DFT results

| crystal | space group | method | colour CIELAB (L*) | colour CIELAB (a*) | colour CIELAB (b*) | colour CIELAB (C*) |
|---|---|---|---|---|---|---|
| ZnCu3Ca3 | #12 | r2SCAN meta-GGA | 86 | -3 | 8 | 8 |